Computed values

Compound; Symmetry; System; Functional; Remark; Result
Al2 Ga1 P3; I4̄m2; -; MS2; -; volume 21 Å³/atom
Nb6CN2; P-31m; P-31m order with 33% unlike pairs; DFT (PBEsol); -; "density 8.271 g/cm³; mean distance to the nearest neighbour 2.151 Å; lattice constant a 5.301 Å; lattice constant c 9.857 Å"
Bi1 Cl1 Mn1 S2; C2/m; -; DFT (PBEsol); -; "lattice constant a 12.25 Å; lattice constant b 3.834 Å; lattice constant c 9.183 Å; density 5.598 g/cm³; mean distance to the nearest neighbour 2.540 Å; β of the conventional cell 90.07 °"
berlinite (AlPO₄); P3₁21; +1.6% biaxial strain in the (0001) plane; DFT (PBE); -; calculated smallest direct gap 5.725 eV
Ag1 Ga1 Se1 Te1; P4mm; -; SCAN; doubtful: it includes the strain energy of another functional's geometry; formation energy 0.1 eV/atom
S2 V1; -; sheet, on the lattice of SnS2; MACE-MPA-0 (machine-learned potential); -; lowest optical phonon at the zone centre (negative if imaginary) -94.44 cm⁻¹
B2 C3 Th3; P2/m; +1% uniaxial strain along [001]; r2SCAN meta-GGA; -; volume 16 Å³/atom
Re1 S4 V1; P3̄m1; +1.5% biaxial strain in the (0001) plane; PBE+D3(BJ); -; "lattice constant a 3.180 Å; lattice constant c 22.95 Å; density 6.035 g/cm³; mean distance to the nearest neighbour 2.370 Å; shortest distance from Re to its first shell of neighbours 2.389 Å; longest distance from Re to its first shell of neighbours 2.405 Å"
wurtzite InSb; P6₃mc; -0.5% biaxial strain in the (0001) plane; PET-OMAD-S+D3(BJ) (machine-learned potential); -; "energy relative to the unstrained cell 0.426 meV/atom; mean in-plane stress, positive in tension -0.418 GPa"
Mo1 Se6 Te2 W3; Pm; -2.4% biaxial strain in the (001) plane, other dimensions held; HSE06@PBE; doubtful: the step to a band edge, which was taken from another method's bands, may not hold here; calculated band gap 1.2 eV
Hf1 Re1 S2 Te2; P3m1; -; PET-OMAD-S (machine-learned potential); doubtful: it includes the strain energy of another functional's geometry; formation energy -0.5 eV/atom
Ge3 Si1; P3m1; -; DFT (PBEsol); -; formation energy 0.0 eV/atom